r2SCAN+rVV10 run on wurtzite AlN with Y on 8.33% of the cation sites, with the dopants filling adjacent basal planes in turn, stress-free, Al44Y4N48 cell finished: ε_11^S (static, ⊥ c) = 8.58, c-axis static dielectric constant, strain-clamped = 9.79
r2SCAN+rVV10 run on wurtzite Al₀.₆₇Sc₀.₃₃N co-doped with Mg (2.08% of cation sites) and Hf (2.08% of cation sites), stress-free, Al₃₀Sc₁₆HfMgN₄₈ SQS supercell, one configuration finished: ε_11^S (static, ⊥ c) = 9.50, c-axis static dielectric constant, strain-clamped = 13.39
HSE06 run on wurtzite ZnO with 6.25% uncompensated vacancies on the oxygen sublattice, fully relaxed Zn₄₈O₄₅ supercell (remark: not checked against measurements) finished: ε_11^S (static, ⊥ c) = 9.32, c-axis static dielectric constant, strain-clamped = 10.21
r2SCAN+rVV10 run on wurtzite GaN with In on 8.33% of the cation sites, stress-free, one quasi-random Ga44In4N48 cell (remark: not checked against measurements) finished: ε_11^S (static, ⊥ c) = 9.82, c-axis static dielectric constant, strain-clamped = 10.87
r2SCAN+rVV10 run on GaN (wurtzite), Sc content 25% of cation sites, (0001) film, equibiaxial strain +1%, one SQS realization, cell contents Ga₃₆Sc₁₂N₄₈ (remark: not checked against measurements) finished: ε_11^S (static, ⊥ c) = 10.63, c-axis static dielectric constant, strain-clamped = 13.06
LDA run on wurtzite AlN with Be on 12.5% of the cation sites and Zr on 12.5% of the cation sites, stress-free, one quasi-random Al36Be6Zr6N48 cell (remark: linear only in small fields) finished: ε_11^S (static, ⊥ c) = 10.04, c-axis static dielectric constant, strain-clamped = 15.53
r2SCAN+rVV10 run on GaN (wurtzite), Gd content 16.7% of cation sites, (0001) film, equibiaxial strain +3%, one SQS realization, cell contents Ga₄₀Gd₈N₄₈ (remark: not checked against measurements) finished: ε_11^S (static, ⊥ c) = 11.83, c-axis static dielectric constant, strain-clamped = 13.67
LDA run on wurtzite AlN co-doped with Mg (16.7% of cation sites) and Ta (8.33% of cation sites), (0001) film, equibiaxial strain -3%, one SQS realization, cell contents Al₃₆Mg₈Ta₄N₄₈ (remark: not checked against measurements) finished: ε_11^S (static, ⊥ c) = 8.57, c-axis static dielectric constant, strain-clamped = 10.03
r2SCAN run on wurtzite Al0.75Sc0.25N with Mg on 6.25% of the cation sites and compensating vacancies on 2.08% of the N sites, stress-free, one quasi-random Al33Sc12Mg3N47 cell finished: ε_11^S (static, ⊥ c) = 9.21, c-axis static dielectric constant, strain-clamped = 12.79
r2SCAN run on wurtzite Al₀.₇₅Sc₀.₂₅N with charge-compensating vacancies on 2.08% of cation sites and 2.08% of N sites, stress-free, Al₃₅Sc₁₂N₄₇ SQS supercell, one configuration finished: ε_11^S (static, ⊥ c) = 9.17, c-axis static dielectric constant, strain-clamped = 13.12
PBEsol run on wurtzite Al₀.₇₅Sc₀.₂₅N co-doped with Mg (4.17% of cation sites) and Zr (4.17% of cation sites), stress-free, Al₃₂Sc₁₂Zr₂Mg₂N₄₈ SQS supercell, one configuration finished: ε_11^S (static, ⊥ c) = 9.97, c-axis static dielectric constant, strain-clamped = 13.83
LDA run on ZnO (wurtzite), Mg content 58.3% of cation sites, stress-free, Mg₂₈Zn₂₀O₄₈ SQS supercell, one configuration (remark: not checked against measurements) finished: ε_11^S (static, ⊥ c) = 6.65, c-axis static dielectric constant, strain-clamped = 7.75
LDA run on wurtzite GaN co-doped with Be (25% of cation sites) and Hf (25% of cation sites), stress-free, Ga₂₄Be₁₂Hf₁₂N₄₈ SQS supercell, one configuration (remark: not checked against measurements) finished: ε_11^S (static, ⊥ c) = 11.99, c-axis static dielectric constant, strain-clamped = 19.17
PBEsol run on wurtzite GaN co-doped with Sr (4.17% of cation sites) and Zr (4.17% of cation sites), stress-free, Ga₄₄Sr₂Zr₂N₄₈ SQS supercell, one configuration (remark: not checked against measurements) finished: ε_11^S (static, ⊥ c) = 10.82, c-axis static dielectric constant, strain-clamped = 12.45
LDA run on wurtzite Al₀.₆₇Sc₀.₃₃N co-doped with Zn (4.17% of cation sites) and Si (4.17% of cation sites), stress-free, Al₂₈Sc₁₆Si₂Zn₂N₄₈ SQS supercell, one configuration finished: ε_11^S (static, ⊥ c) = 9.99, c-axis static dielectric constant, strain-clamped = 14.10
r2SCAN+rVV10 run on wurtzite Zn₀.₆₇Mg₀.₃₃O:Hf with 4.17% cation-site substitution and 4.17% of cation sites vacant for charge compensation, stress-free, Zn₂₈Mg₁₆Hf₂O₄₈ SQS supercell, one configuration (remark: not checked against measurements) finished: ε_11^S (static, ⊥ c) = 7.21, c-axis static dielectric constant, strain-clamped = 11.43
LDA run on wurtzite AlN with Er on 25% of the cation sites, stress-free, one quasi-random Al36Er12N48 cell finished: ε_11^S (static, ⊥ c) = 9.73, c-axis static dielectric constant, strain-clamped = 12.41
r2SCAN run on wurtzite ZnO with Mg on 16.7% of the cation sites, (0001) film at +2% biaxial strain, one quasi-random Zn40Mg8O48 cell (remark: not checked against measurements) finished: ε_11^S (static, ⊥ c) = 8.36, c-axis static dielectric constant, strain-clamped = 9.52
HSE06 run on wurtzite GaN with 12.5% Ca on the cation sublattice compensated by V_N on 4.17% of N sites, stress-free, Ga₄₂Ca₆N₄₆ SQS supercell, one configuration (remark: not checked against measurements) finished: ε_11^S (static, ⊥ c) = 10.35, c-axis static dielectric constant, strain-clamped = 12.57
r2SCAN run on wurtzite GaN co-doped with Ca (8.33% of cation sites) and Hf (8.33% of cation sites), (0001) film, equibiaxial strain 0%, one SQS realization, cell contents Ga₄₀Ca₄Hf₄N₄₈ (remark: not checked against measurements) finished: ε_11^S (static, ⊥ c) = 10.37, c-axis static dielectric constant, strain-clamped = 12.35
HSE06 run on AlN (wurtzite), Cr content 25% of cation sites, stress-free, Al₃₆Cr₁₂N₄₈ SQS supercell, one configuration finished: ε_11^S (static, ⊥ c) = 11.22, c-axis static dielectric constant, strain-clamped = 12.66
LDA run on wurtzite AlN with Mg on 16.7% of the cation sites and Ti on 16.7% of the cation sites, stress-free, one quasi-random Al32Mg8Ti8N48 cell finished: ε_11^S (static, ⊥ c) = 9.75, c-axis static dielectric constant, strain-clamped = 12.36
HSE06 run on w-AlN:(Si,C) with Si substituting 8.33% of cations and C substituting 8.33% of anions, stress-free, Al₄₄Si₄C₄N₄₄ SQS supercell, one configuration finished: ε_11^S (static, ⊥ c) = 8.04, c-axis static dielectric constant, strain-clamped = 9.64
r2SCAN run on Al₀.₈₃Sc₀.₁₇N (wurtzite), Lu content 4.17% of cation sites, stress-free, Al₃₈Sc₈Lu₂N₄₈ SQS supercell, one configuration finished: ε_11^S (static, ⊥ c) = 8.87, c-axis static dielectric constant, strain-clamped = 11.16